First-principles data

Q: What does optB86b-vdW give for Au<sub>5</sub>SnAs<sub>2</sub> (No. 71)?
A: The DOS within ~0.2 eV of E<sub>F</sub> is 0.375 states/eV per atom.

Q: What does DFT-r2SCAN give for Cr<sub>2</sub>ZrTi<sub>2</sub>CO<sub>4</sub> (No. 44) (remark: doubtful)?
A: The DOS within ~0.2 eV of E<sub>F</sub> is 0.414 states/eV per atom, the spin polarization ratio near the Fermi energy is 1.52 % and the maximum site-projected spin moment is 3.148 μB.

Task: estimate the revTPSS result for A15 V<sub>3</sub>Pt (No. 223) (under an applied pressure of 3 GPa).
Answer: DOS within ~0.2 eV of E<sub>F</sub> 1.420 states/eV per atom

Q: What does DFT-r2SCAN give for Rb<sub>2</sub>AuTlF<sub>6</sub> (No. 225) (using the Rb<sub>2</sub>AgTlF<sub>6</sub> cell parameters)?
A: The DOS within ~0.2 eV of E<sub>F</sub> is 0.243 states/eV per atom.

Task: estimate the DFT-PBEsol result for Co<sub>5</sub>Cu (No. 187).
Answer: DOS within ~0.2 eV of E<sub>F</sub> 0.840 states/eV per atom, spin polarization ratio near the Fermi energy -58.59 % and maximum site-projected spin moment 1.599 μB

Q: What does DFT (LDA) give for WRu<sub>5</sub>Si<sub>4</sub> (No. 123) (remark: doubtful)?
A: The DOS within ~0.2 eV of E<sub>F</sub> is 0.260 states/eV per atom.

Task: estimate the LAK result for GeC (No. 115) (using the SiC cell parameters).
Answer: DOS within ~0.2 eV of E<sub>F</sub> 0.274 states/eV per atom

Q: What does DFT-PBEsol give for Ta<sub>5</sub>Mn<sub>4</sub>Ni (No. 123) (under biaxial strain of +3% in the (001) plane) (remark: doubtful)?
A: The DOS within ~0.2 eV of E<sub>F</sub> is 0.621 states/eV per atom.

Task: estimate the DFT (LDA) result for Ru3PtAl4 (Pmmm).
Answer: DOS within ~0.2 eV of E<sub>F</sub> 0.553 states/eV per atom

Q: What does vdW-DF2 give for Nb<sub>5</sub>AlC<sub>2</sub> (No. 187)?
A: The DOS within ~0.2 eV of E<sub>F</sub> is 0.670 states/eV per atom.

Task: estimate the DFT (LDA) result for WNiRu (No. 65).
Answer: DOS within ~0.2 eV of E<sub>F</sub> 1.065 states/eV per atom

Task: estimate the DFT-PBEsol result for BaScGeF (No. 129) (using the BaAlGeF cell parameters).
Answer: DOS within ~0.2 eV of E<sub>F</sub> 0.489 states/eV per atom

Task: estimate the DFT (LDA) result for Nb<sub>2</sub>Mo<sub>5</sub> (No. 12) (under biaxial strain of +3% in the (001) plane).
Answer: DOS within ~0.2 eV of E<sub>F</sub> 0.542 states/eV per atom

Q: What does TPSS give for HfPd2Cu (I4/mmm)?
A: The DOS within ~0.2 eV of E<sub>F</sub> is 0.380 states/eV per atom and the Fermi-surface average of v<sub>F</sub> is 5.363 10⁵ m/s.

Q: What does PBEsol+SOC give for CrCo<sub>2</sub>PdN (No. 123) (uniaxial strain ε = +2.4% along [001])?
A: The DOS within ~0.2 eV of E<sub>F</sub> is 1.242 states/eV per atom, the maximum site-projected spin moment is 2.226 μB and the maximum absolute m<sub>orb</sub> over all atomic sites is 0.019 μB.

Task: estimate the DFT-HSE06 result for TiRhCu<sub>2</sub> (No. 139) (uniaxial strain ε = +3% along [100]).
Answer: DOS within ~0.2 eV of E<sub>F</sub> 0.299 states/eV per atom and Fermi-surface average of v<sub>F</sub> 5.623 10⁵ m/s

Q: What does DFT-r2SCAN give for MgHg<sub>2</sub>S<sub>2</sub>Se (No. 107)?
A: The DOS within ~0.2 eV of E<sub>F</sub> is 0.197 states/eV per atom.

Task: estimate the DFT (LDA) result for AlB2-type TiB2 (P6/mmm).
Answer: DOS within ~0.2 eV of E<sub>F</sub> 0.127 states/eV per atom

Task: estimate the DFT-PBEsol result for Sr<sub>2</sub>RhPt<sub>3</sub>Si<sub>4</sub> (No. 115).
Answer: DOS within ~0.2 eV of E<sub>F</sub> 0.459 states/eV per atom, Hill-averaged shear modulus G<sub>H</sub> 51.81 GPa, polycrystalline Young's modulus (Hill) 137.3 GPa, C11 196.2 GPa, C12 76.01 GPa and C13 110.8 GPa

Q: What does DFT-r2SCAN give for MoMn<sub>2</sub>B<sub>4</sub> (No. 71)?
A: The DOS within ~0.2 eV of E<sub>F</sub> is 0.322 states/eV per atom, the spin polarization ratio near the Fermi energy is -20.32 % and the maximum site-projected spin moment is 2.368 μB.

Q: What does HSEsol+SOC give for Cd<sub>4</sub>AgAl<sub>3</sub> (No. 123)?
A: The DOS within ~0.2 eV of E<sub>F</sub> is 0.298 states/eV per atom.

Task: estimate the SG4 result for MgYAg<sub>2</sub> (No. 123).
Answer: DOS within ~0.2 eV of E<sub>F</sub> 0.596 states/eV per atom and Fermi-surface average of v<sub>F</sub> 5.578 10⁵ m/s

Q: What does TPSS give for ZrRhPdCu (Pmmm)?
A: The DOS within ~0.2 eV of E<sub>F</sub> is 0.217 states/eV per atom and the Fermi-surface average of v<sub>F</sub> is 3.930 10⁵ m/s.

Q: What does DFT (LDA) give for SrZrSb (No. 139) ((001)-plane biaxial strain: +3.6%, cell clamped out of plane)?
A: The DOS within ~0.2 eV of E<sub>F</sub> is 0.960 states/eV per atom, the strain energy per atom is 29.97 meV per atom and the average in-plane stress (tensile positive) is 4.287 GPa.